Computed values

## uncovered (110) surface of SnO₂ with the rutile structure, ordered monolayer of the thiol C12H23F3S (R-SH → RS* + H*, R = 12,12,12-trifluorododecyl, H* on a surface anion)
r²SCAN+rVV10 on rev-vdW-DF2 geometries results
remark: this kind of calculation missed its lab check; sensitive to the slab's thickness
surface density that minimises the energy per adsorbed molecule (2.33, 3.11 and 4.66 compared): 2.33 molecules/nm²